Computed values

DFT (PBEsol) predicts that SnZrO3 (Pm-3m) (on the lattice of PbZrO3) has a bulk modulus K of 165 GPa.

DFT (PBEsol) predicts that rhombohedral Cu2Co3Ni3 (R-3m) (under 20 GPa pressure) has a magnetization M of 0.80 μB/atom.

PBE+D3(BJ) gives orthorhombic Na2Te3 (Cmce) a calculated direct gap E_g,dir of 0.643 eV.

PET-OMat-S (machine-learned potential) predicts that monoclinic NbWSi4 (C2/m) has a Hill-averaged shear modulus G_H of 145.8 GPa and a polycrystalline Young's modulus (Hill) of 348.1 GPa.